First-principles data

Q: What does AM05 give for Ca2Ir4InSi3 (space group P-4m2)?
A: The density of states within about 0.2 eV of the Fermi energy is 0.401 states/eV per atom.

Task: estimate the HSE06 result for Mg2InSbO6 (space group R3) (+1% uniaxial strain along [0001]).
Answer: mean strain normal to the load axis -0.235 %

Task: estimate the WC result for Sr2Zn3Ge5 (space group P-4m2) (remark: doubtful: it includes the strain energy of another functional's geometry).
Answer: E_f -0.3 eV/atom

Task: estimate the MACE-MPA-0 (machine-learned potential) result for MoMn3Se4 (space group P-43m).
Answer: lowest Γ-point phonon frequency excluding acoustic modes (imaginary reported as negative) 30.86 1/cm